DFT results

formula, space group, case, method, remark, specific surface energy [J/m^2]
(001) Be4 H1 Hf2 Zr1 surface, Imm2, another termination, DFT-r2SCAN, -, 1.98
(101̄2) Au2 Ga1 Mg1 surface, P6₃/mmc, -, DFT-r2SCAN, -, 0.97
SrLa2Au3Si3, P-6m2, (10-12) surface, DFT-PBE, -, 1.06
(100) C2 La1 Ni1 surface, Amm2, ISPIN = 1, DFT-r2SCAN, -, 1.55
(001) Ge2 Sc1 V2 Zr1 surface, P4mm, -, DFT-r2SCAN, -, 1.48
(105) Bi1 Ce2 N2 surface, I4/mmm, -, DFT-r2SCAN, -, 0.87
(001) Ca1 Ni1 Pt1 Si2 surface, I4mm, ISPIN = 1, DFT-r2SCAN, -, 1.30
(001) Cl1 Hf2 I1 N2 surface, P2₁/m, -, r2SCAN+D4, -, 0.08
WP2, Cmc21, (021) surface, DFT-PBE, -, 1.48
(210) B2 YAl surface, -, -, r2SCAN+rVV10, perhaps lowered by a distortion, 1.44
(112) Ni1 Si1 Th1 surface, I4₁md, ISPIN = 1, r2SCAN+rVV10, -, 1.64
YCl3, Cmcm, (010) surface, r2SCAN+D4, -, 0.10
(101) Ba2 N2 Zn1 surface, I4/mmm, -, r2SCAN+rVV10, -, 0.74
(100) C1 La3 Sn1 surface, Pm3̄m, -, r2SCAN+rVV10, -, 0.90
(100) Pt1 Tl2 surface, I4/mcm, -, DFT-PBE, -, 0.25
(001) Ge1 Sc1 Th1 surface, I4/mmm, -, DFT-r2SCAN, -, 1.13